DFT results

Calculations on interstitial O2 in a-InGaZnO4 (cooling rate 3 K/ps) (Fermi level at the bottom of the conduction band, with O2 gas as the reference state) with HSE06 (remark: a learned potential made the glass; not checked against measurements, and a related check on crystals missed; without dispersion) yield a standard deviation over sites beside voids of the formation energy (charge 0) of 0.20 eV, a standard deviation over sites beside voids of the formation energy (charge -1) of 0.21 eV and a standard deviation over sites beside voids of the formation energy (charge -2) of 0.30 eV.